{"formula": "CH3CH2I adsorbed on the Ru(0001) surface precovered with 9.8 × 10^14 O atoms/cm²", "case": "1.02 nm² cell", "xc": "optB88-vdW//rev-vdW-DF2", "remark": "the same calculation in rev-vdW-DF2 missed its lab check on clean surfaces", "adsorption energy (negative if bound) [eV]": -1.31, "change in adsorption energy from the clean surface (positive if weaker) [eV]": 0.09}
{"formula": "MoO2Br2 adsorbed on the Mo(321) surface precovered with 5.4 × 10^14 Si atoms/cm²", "case": "1.11 nm² cell", "xc": "RPBE//rev-vdW-DF2", "remark": "the same calculation in rev-vdW-DF2 missed its lab check on clean surfaces; it may split as it lands", "adsorption energy (negative if bound) [eV]": -1.96}